DFT results

According to RPBE//rev-vdW-DF2, the surface reaction TiCl(ads) + H(ads) → Ti(ads) + HCl(ads) on Ti₅Si₃(0001), Si/Ti-terminated (remark: this method puts whole depositions too far uphill; the program warned about an electronic state) has a reaction energy with each species adsorbed separately of 3.13 eV.

At the r2SCAN on r2SCAN+rVV10 geometries level, the reaction Si-Si + NH3 → Si-NH2 + H-Si of one molecule with one Si-Si bond in amorphous SiO_x (x = 1.75) in a supercell of composition Si₄₀O₇₀ (at one representative 2.35 Å bond, attacked Si coordinated to 3 O and 1 Si, leaving Si coordinated to 3 O and 1 Si at 102°, 103° and 132° to that bond) (remark: the same calculation in r2SCAN+rVV10 missed its lab check on reaction energies; the glass is a bond-switching model; other bonds change too) shows a product-state energy with the free molecule plus empty glass as the zero of energy (negative = more stable) of 0.26 eV.

At the rev-vdW-DF2 level, the surface step Ni(PF₃)(ads) → Ni(ads) + PF₃(ads) on NiAl(100) with Al termination (remark: this method puts whole depositions too far uphill) shows a reaction energy with each species adsorbed separately of -0.52 eV.

At the optB88-vdW//rev-vdW-DF2 level, the reaction Sc(Me-amd)(Cp)* → Sc(Cp)* + Me-amd* on Sc/Si-terminated ScSi(010) (axes c < a < b) (Me-amd: N,N'-dimethylacetamidinate) (remark: this method puts whole depositions too far uphill) shows a reaction energy with each species adsorbed separately of 1.40 eV.

According to optB88-vdW//rev-vdW-DF2, CHCHCH* → CHCHC* + H* on Rh(100) (remark: not checked against measurements) has a reaction energy with each species adsorbed separately of 0.36 eV.

According to RPBE//rev-vdW-DF2, the reaction Al(N(CH3)2)(C2H5)2* → Al(N(CH3)2)(C2H5)* + C2H5* on Al-terminated D023-ZrAl3(110) (remark: this method puts whole depositions too far uphill) has a reaction energy with each species adsorbed separately of -0.43 eV.

At the rev-vdW-DF2//r2SCAN+rVV10 level, the ligand transfer Cl* + Hacnac → acnac* + HCl (acnac = 4-iminopent-2-en-2-olate), which hands acnac to a top Cu atom (originally bonded to 3 Cl) on (110)-oriented CuCl surface (lateral cell area of 1.60 nm²) (remark: not checked against measurements; the whole slab distorted, so it may not be the real surface) shows a reaction energy with the surface in its lowest-energy configuration found, separated reactants to separated products of 0.43 eV.

At the r2SCAN on r2SCAN+rVV10 geometries level, the reaction Si-O + NH3 → Si-NH2 + H-O of one molecule with one Si-O bond in Hf₂Si₂O₅N₂ in non-crystalline form (single Si–O bond (1.59 Å) selected for a low-lying transition state, with the Si under attack coordinated by 3 O + 1 N and the leaving O coordinated by 1 Si + 1 Hf, angle to the bond 132°) (remark: the same calculation in r2SCAN+rVV10 missed its lab check on reaction energies; a learned potential made the glass; other bonds change too; the search is unsure in glasses with a metal) shows a product-state energy with the free molecule plus empty glass as the zero of energy (negative = more stable) of 0.28 eV.

According to r2SCAN+rVV10, the ligand transfer F* + Ga(NMe2)3 → NMe2* + GaF(NMe2)2, which hands NMe2 to the added Al atom (originally bonded to 5 F) on α-AlF₃(011̄2) + 1 AlF₃ (lateral cell area of 1.92 nm²) (remark: not checked against measurements; the product has a lower form) has a reaction energy from the separated reactants to the separated products of 0.75 eV and an energy change on desorption of the gaseous product of 3.03 eV.

At the RPBE//rev-vdW-DF2 level, SiBrN(CH₃)₂* dissociation to SiN(CH₃)₂* + Br* over Si-terminated HfSi(210) (lattice constants b < c < a) (remark: not checked against measurements) shows a reaction energy with each species adsorbed separately of -0.38 eV.

At the r2SCAN on r2SCAN+rVV10 geometries level, the reaction Si-H + H2 → Si-H + H2 of one molecule with one Si-H bond in silicon-rich a-SiN:H ([H] = 13 at.%, cell composition Si₅₂N₅₆H₁₆) (representative 1.49 Å bond, attacked Si with 1 H, 1 N and 2 Si neighbours, leaving H with 1 Si neighbours) (remark: the same calculation in r2SCAN+rVV10 missed its lab check on reaction energies; the glass is a bond-switching model; an exchange, so it measures only a rearrangement of the glass) shows a reaction energy ΔE (from the isolated molecule and bare glass, byproduct released as gas, negative if favorable) of 0.00 eV.

At the ωB97M-V//r2SCAN+rVV10 level, the ligand transfer F* + SiCl4 → Cl* + SiFCl3, which hands Cl to a top Ga atom (originally bonded to 3 F and 2 O) on fluorinated beta-Ga₂O₃(010), 11.6 F/nm² (lateral cell area of 1.37 nm²) (remark: not checked against measurements; the ligand ends on another atom; the surface is metastable, as it has a lower form) shows a reaction energy from the strongest-bound state located to the separated products of 0.77 eV.

According to RPBE//rev-vdW-DF2, the reaction Hf(NH2)F3* → HfF3* + NH2* on Hf/N-terminated HfN(100) (remark: this method puts whole depositions too far uphill) has a reaction energy with each species adsorbed separately of 0.68 eV.

At the rev-vdW-DF2 level, the reaction Si2H6* → 2 SiH3* on Ni/Si-terminated NiSi(111) precovered with 1.9 (EtCp) per nm² (1.54 nm² cell) (remark: not checked against measurements) shows a reaction energy with each species adsorbed separately of -1.37 eV.

According to RPBE//rev-vdW-DF2, the elementary step CH₃OH* → CH₃O* + H* on the Ru(0001) surface precovered by 1.9 chd nm⁻² (1.59 nm² cell, chd: 1,3-cyclohexadiene) (remark: not checked against measurements) has a reaction energy with each species adsorbed separately of -0.48 eV.

According to r2SCAN+rVV10, the etch step *ReBr3 + *Br → ReBr4(g) (the Re is an adatom, and takes Br from the terrace) on Re(0001) with a terrace Br coverage of 3.8 nm⁻² (lateral cell area of 1.05 nm²) (remark: not checked against measurements; other bonds change too; the open-shell product is less sure) has a ΔE_rxn including desorption of the products of 6.06 eV and an energy change on desorption of the gaseous product of 5.96 eV.